Task: estimate the rev-vdW-DF2//r2SCAN+rVV10 result for the reaction Pt(MeCp)Me3 → Pt(MeCp)Me2* + Me* (dissociative adsorption) on Ru(0001) clean surface (lateral cell area of 1.01 nm²) (remark: not checked against measurements; the path was followed in a higher electronic state).
Answer: product energy referenced to the separated reactants -0.82 eV

Q: What does optB88-vdW//rev-vdW-DF2 give for Mo(321): cyclo[CH2CH2CH2CH2CH]* → cyclo[CH2CH2CH2CHCH]* + H* (remark: not checked against measurements)?
A: The reaction energy with each species adsorbed separately is -0.41 eV.